First-principles data

At the HSE06-D3(BJ)//r2SCAN+rVV10 level, the reaction O-Mo(NMe2)3* → O-MoH(NMe2)2* + MeN=CH2 (β-hydride elimination; following O-H* + Mo(NMe2)4 → O-Mo(NMe2)3* + HNMe2; the grafted Mo is bonded to one O of the surface) on α-cristobalite SiO2(101) with single silanols (one OH per surface Si) at 4.9 per nm² (surface supercell of 1.63 nm²) (remark: not checked against measurements; a structure isn't fully relaxed) shows an overall kinetic barrier for reaction and desorption (largest cumulative climb between any state and a later one) of 2.15 eV.
At the r2SCAN meta-GGA level, an In atom (neighbours O at 2.09, 2.15, 2.18, 2.36, 2.36 and 2.41 Å; nearest metal Zn at 2.93 Å; 5.06 Å from the defect) at an O vacancy holding one H (charge 0; as H on metal; the missing O was bonded to 1 In, 1 Ga and 2 Zn; nearest metals Ga at 1.8 Å, Zn at 2.1 Å, In at 2.4 Å, Zn at 2.6 Å and Ga at 2.6 Å) in amorphous phase of InGaZnO4 (270 K/ps quench) (remark: a learned potential made the glass; this form is never the stable one in HSE06) shows a s-orbital spin population in the atom's PAW sphere of 0.002 electrons, a p-projected spin density integrated over the atomic PAW sphere of 0.001 electrons and a net spin of d character in the atom's projector augmented-wave sphere of 0.000 electrons.
At the ωB97M-V//ωB97X-D3(BJ) level, gaseous Ge(OMe)3 (name: trimethoxogermanium) shows a cation energy change on optimisation from the neutral molecule's geometry of -1.26 eV and an anion relaxation energy (E_relaxed − E_neutral geometry) of -0.97 eV.
At the rev-vdW-DF2 level, the reaction RuCp2(g) + 15 H2(g) → Ru(s) + 10 CH4(g) (remark: this method missed its lab check, putting depositions too far uphill) shows a ΔE_elec of reaction of -11.97 eV, a Gibbs reaction energy at 200 °C, all gases at 1 bar each of -6.85 eV, a Gibbs reaction energy at 300 °C, all gases at 1 bar each of -6.26 eV and a Gibbs reaction energy at 400 °C, all gases at 1 bar each of -5.62 eV.
At the CCSD(T)//PBE0-D3(BJ) level, the gas-phase reaction GeMe3Cl → GeMe2Cl + Me shows a DH_298 (bond dissociation enthalpy) of 339.4 kJ mol⁻¹.
According to r2SCAN meta-GGA, C/bcc-Mo(211) (8.2 atoms nm⁻², randomly deposited, then annealed) (averaged over 2 independent structures, in-plane cell area 146 Å²) (remark: not checked against measurements) has a k∥-conserving fraction of electron reflection of 0.30 and an electron band-switching probability on reflection of 0.43.
According to r2SCAN+rVV10, Rh adatom on Rh(1 ML)/Ir(111), pseudomorphic (remark: functionals disagree on its spin; the added element's arrangement is assumed) has a shortest adatom–Rh bond length at the saddle point of the hop with the lowest activation energy of 2.41 Å, a height above the topmost atom of the clean surface at the saddle point of the lowest-barrier hop of 1.94 Å, a q_Bader at the saddle point of the easiest hop of 0.03 e and an absolute Hirshfeld spin moment of the adatom at the saddle point of the easiest hop of 1.28 μB.
At the detailed balance with unit sticking on r2SCAN+rVV10//rev-vdW-DF2 level, cyclo[CH2CH2CH2CH2CH2CH2] adsorbed on Si-terminated tetragonal WSi2(112) (remark: the same calculation in rev-vdW-DF2 missed its lab check on binding energies) shows a log10 of the desorption rate constant in s⁻¹ at 200 °C of 10.8, a log10 of the desorption rate constant in s⁻¹ at 300 °C of 11.5 and a log10 of the desorption rate constant in s⁻¹ at 400 °C of 11.9.
According to r2SCAN meta-GGA, W bicrystal (bcc) with C interstitial at its asymmetric Σ27 (1 -4 1)/(-11 -4 5) boundary, 35.4° (site no. 11 of 77 in order of increasing energy from a machine-learning potential, 0.78 solutes per nm²) (remark: not checked against measurements) has a segregation energy, E_seg = E(segregated) − E(most stable site in bulk W) of -2.40 eV.
At the HSE06-D3(BJ)//r2SCAN+rVV10 level, the reaction Mo(CO)6 → Mo(CO)5* + CO at a full inhibitor layer of butyltrihydroxysilane (bound by Si(nBu)(OH)3 + NH2* → SiC4H11O3* + NH3; 3.4 per nm²), less one molecule per cell, on NH2/NH-terminated amorphous Si3N4 (4.3 NH2/nm², 4.3 NH/nm²) (supercell area of 1.16 nm²) (remark: not checked against measurements; from a constrained structure, not a true saddle; its edge-sharing tetrahedra may be unusually reactive; one patch of a glass that a learned potential made; the reference layer relaxed to a lower form; the slab has a lower form) shows a ΔE‡ relative to the separated reactants of 0.81 eV, an E_a from the adsorbed state of 1.68 eV and a TS energy on the inhibited surface relative to that on the uninhibited surface, each at its best site of 0.33 eV.
According to one-shot HSE06 on r2SCAN+rVV10 orbitals and geometries, a free-standing (001) slab of antipolar orthorhombic (Pbca) HfO2 with 6 cation layers (indexed in a 10.0 × 5.2 × 5.0 Å basis, double-sided replacement of oxygen with NH, 2 per side per 52 Å² cell) (remark: not checked against measurements; sensitive to the arrangement of H) has a ΔIP vs. bare film (bulk VBM reference, mean of both surfaces) of -1.05 eV.
According to r2SCAN+rVV10//rev-vdW-DF2, the reaction HF* → F* + H* on Al-terminated θ-CuAl2(001) precovered with 10.9 F per nm² (A = 1.46 nm²) (remark: not checked against measurements; the surface itself rearranges; the layer rearranges into a lower form than its reference; the layer has a lower arrangement that the search missed; the search may have missed a lower arrangement of the layer; may include a further rebuilding of the surface) has a ΔE_rxn (species adsorbed separately) of -2.74 eV.
According to ωB97M-V/SMD//B3LYP-D4, the fifth transition state in the aqueous cleavage of the Si-N bond of Si(NH2)3-NHSiH3 (a cluster model of silicon nitride) by OH⁻ with N(CH3)4⁺ (3 further explicit waters, etchant at 1 mol/L, its parts already together, associative path; at this point: Si-N breaks) has a WBI of the Si–N bond to the leaving group of 0.12, an IAO atomic charge at the Si centre of 1.73 e and a partial charge on the leaving nitrogen from intrinsic atomic orbital analysis of -1.01 e.
According to HSE06-D3(BJ)//r2SCAN+rVV10, the etch step (*Si)2Si(OH)2 + H2O(g) + NH3(g) → (*Si)Si(OH)3 + *SiH + NH3(g) (H2O breaking the Si-Si back bond, with NH3 as the proton's relay; once the site has reacted with 1 H2O) on Si(100)-(2×1):H with one H on each dimer atom (cell area 1.18 nm²) (remark: r2SCAN+rVV10 missed its lab check on barriers; a higher saddle may lie on the way; the saddle covers only part of the step) has an intrinsic activation energy (relative to the adsorbed reactant) of 1.08 eV, a saddle-point energy relative to the separated reactants of 0.05 eV and a reverse activation energy from the adsorbed products of 1.24 eV.
At the r2SCAN meta-GGA level, an As_B center in BN in No. 216 (charge state q = 0) shows an off-center displacement of As of 0.36 Å.
According to ωB97M(2)//PBE0-D3(BJ), the gas-phase reaction NCl → N + Cl (remark: not checked against measurements) has a DH_298 (bond dissociation enthalpy) of 259.3 kJ mol⁻¹.